{"formula": "Hf₅Ta₂N₁₀", "sg": "C2/m", "xc": "DFT-r2SCAN", "shear elastic modulus [GPa]": 83, "Young's modulus [GPa]": 209}
{"formula": "Ni5Ga2C", "sg": "Cmm2", "xc": "DFT-r2SCAN", "mean atomic volume [Å3/atom]": 10.8}